Calculated properties

Zr$_3$Co$_2$Cu (P4/mmm) by r²SCAN -> average DOS within approximately ±0.2 eV of the Fermi level 0.953 states/eV per atom
Au$_4$Sn$_2$Bi$_3$ (C2/m), (110) facet, 7.9 Å thick layer by vdW-DF-cx -> average DOS within approximately ±0.2 eV of the Fermi level 0.369 states/eV per atom